Calculated properties

PBE0 gives Sc on Hf's site next to interstitial H in monoclinic HfO2 (P21/c) a transition level ε(+1/0) measured from the VBM of 0.71 eV and a transition level ε(0/−2) measured from the VBM of 4.76 eV. hybrid DFT (HSE06) gives NpP2O6F2 (C2/m) a calculated monolayer band gap of 3.71 eV. hybrid DFT (HSE06) predicts that the Ge-Sc pair (Ge_Si–Sc_Si) in 4H-SiC (No. 186) has an E_bind (> 0 is attractive) for Fermi level at the valence band maximum of -0.05 eV, an E_bind (> 0 is attractive) for Fermi level in the middle of the gap of -0.07 eV, an E_bind (> 0 is attractive) for Fermi level at the conduction band minimum of -0.07 eV and an E_bind (> 0 is attractive) for neutral pair from neutral constituents of -0.05 eV. r2SCAN+rVV10 gives the (20-1) surface plane of Ba5 I3 P5 (No. 12) (outermost layer 2 I, subsurface I) a specific surface energy of 0.36 J m-2.